Simulation summary

orthorhombic Ta3Hf2W3 intermetallic (Immm, #71)
functional: GGA-PBEsol
calculated band gap: 0.0 eV

ordered W0.5Mo0.5S1.5Se0.5, nanosheet
functional: GW (G₀W₀@r2SCAN)
calculated band gap: 2.6 eV

LiNbO3-type ZnSnO3 (R3c)
functional: PBE0
calculated band gap: 3.9 eV
expt.: band gap = 3.4 eV

Hf2RuAl3 (P63/mmc), +1.2% uniaxial strain along [11-20]
functional: HSE
calculated band gap: 0.0 eV

VNO2F6 (C2/m)
functional: LDA+U
calculated band gap: 3.4 eV

monoclinic cesium barium lead telluride Cs2BaPb2Te4 (C2/m, #12)
functional: HSEsol
calculated band gap: 1.3 eV

Ni3Co4Pt3 (P3m1)
functional: vdW-DF2
calculated band gap: 0.0 eV

cubic Au7Ag intermetallic (Fm-3m, #225)
functional: HSE12
calculated band gap: 0.0 eV